Computed values

linear response in r2SCAN run on LaSi₂ (lanthanum disilicide) in P6/mmm finished: r2SCAN electron-phonon coupling strength = 1.09